Ba2SrUO6 (P21/c) / a photodiode's simulation (drift-diffusion, with HSE06's gap and AMSET on r2SCAN's bands) / QE (λ = 248 nm) 100 %
CaGeO3 wollastonite (P-1), wavelength: 248, thickness: 2000, diameter: 50, bias: 3, gap: HSE06, bands: semilocal / a photodiode's simulation (drift-diffusion, with HSE06's gap and AMSET on r2SCAN's bands) / QE (λ = 248 nm) 0.00 % / bandwidth-efficiency product 0.00 GHz
Sr2ZnSi2O7 (P-421m) / a photodiode's simulation (drift-diffusion, with HSE06's gap and AMSET on r2SCAN's bands) / QE (λ = 248 nm) 0.00 %